First-principles data

Calculations on trigonal SnCa₂Te₃ in P-3m1 with LAK (remark: doubtful: it includes the strain energy of another functional's geometry) yield a formation energy per atom of -1.17 eV/atom. Calculations on cubic CuAgYLa in F-43m with WC (remark: doubtful: it includes the strain energy of another functional's geometry) yield a formation energy per atom of -0.20 eV/atom. Calculations on Cu2HgSnSe3S in Cm with BEEF-vdW (remark: doubtful: it includes the strain energy of another functional's geometry) yield a formation energy per atom of -0.25 eV/atom. Calculations on monoclinic AlNbO4 in C2/m with WC (remark: doubtful: it includes the strain energy of another functional's geometry) yield a formation energy per atom of -2.92 eV/atom. With mBEEF, we obtain for tetragonal SnRu₂U₂ in P4/mbm (remark: doubtful: it includes the strain energy of another functional's geometry) a formation energy per atom of -0.15 eV/atom. Calculations on tetragonal Al₂Ir₃Mo in P4/mmm with LDA (remark: doubtful: it includes the strain energy of another functional's geometry) yield a formation energy per atom of -0.69 eV/atom. With LDA, we obtain for monoclinic Y₂STeSe in Cm (remark: doubtful: it includes the strain energy of another functional's geometry) a formation energy per atom of -1.76 eV/atom. Calculations on rhombohedral Sn₃HfBa₄O₁₂ in R-3m with MACE-MPA-0 (machine-learned potential) yield a formation energy per atom of -2.59 eV/atom.